Simulation summary

crystal; symmetry; system; method; result
monoclinic SnSi2C3; Cm; -1.5% equibiaxial strain in (001); PET-OMat-S (machine-learned potential); "E_strain 7.659 meV/atom; average in-plane normal stress (+ tensile, − compressive) -6.801 GPa"
Hf3W3C5; Cm; +1% biaxial strain in the (001) plane; PET-OMat-S (machine-learned potential); "E_strain 3.703 meV/atom; average in-plane normal stress (+ tensile, − compressive) 4.853 GPa"
cubic perovskite RbMnF3; Pm-3m; under uniaxial strain of +2% in the [110] direction; CHGNet 0.3.0 (machine-learned potential); "E_strain 1.190 meV/atom; tension-positive uniaxial stress 1.157 GPa"
orthorhombic RuIrO4; Cmmm; -2.4% (010) biaxial strain, out-of-plane dimension fixed; MACE-MPA-0 (machine-learned potential); "E_strain 26.91 meV/atom; average in-plane normal stress (+ tensile, − compressive) -17.36 GPa"
trigonal Nb4CN3; P-3m1; under uniaxial strain of +1% in the [0001] direction; SevenNet-0 (machine-learned potential); "E_strain 1.074 meV/atom; tension-positive uniaxial stress 3.020 GPa"
Ta3NbC4; Cmmm; -1.5% uniaxial strain along [001]; PET-OMat-S (machine-learned potential); "E_strain 3.101 meV/atom; tension-positive uniaxial stress -6.084 GPa"
hexagonal ordered In0.5Ga0.5Te; P-6m2; -0.8% equibiaxial strain in (0001); PBEsol+D3; "E_strain 0.957 meV/atom; average in-plane normal stress (+ tensile, − compressive) -0.593 GPa"
tetragonal AuNiO2; P-4m2; under uniaxial strain of +2.4% in the [110] direction; PET-OMat-S (machine-learned potential); "E_strain 0.407 meV/atom; tension-positive uniaxial stress 0.405 GPa"